## TaBiBa2O6 (space group R-3, No. 148)
DFT (r2SCAN) results
remark: doubtful: the cell is unstable against strain in DFT
elastic constant C11: 111.4 GPa
elastic constant C12: 218.8 GPa
elastic constant C13: 95.37 GPa
elastic constant C33: 191.1 GPa
elastic constant C44: -53.06 GPa

## InGa2ScN4 (space group P3m1), -1% uniaxial strain along [0001]
DFT (r2SCAN) results
calculated smallest direct gap: 1.562 eV

## AlOCl (space group P2/c), on the lattice of FeOCl
SCAN results
remark: doubtful
hole mass (harmonic mean over directions): 1.960 m_e

## VSSe (space group P-6m2, No. 187)
PBE+D3(BJ) results
magnetic moment: 0.25 μB per atom